LaYbO₃ [Pnma] by DFT-r2SCAN → La 5d electron count per atom (filled states) 1.2, normalized first moment of the occupied La 5d projected density of states about the VBM -2.93 eV, La 4f electron count per atom (filled states) 0.2, normalized first moment of the occupied La 4f projected density of states about the VBM -2.12 eV, Yb 5d electron count per atom (filled states) 1.1, normalized first moment of the occupied Yb 5d projected density of states about the VBM -3.04 eV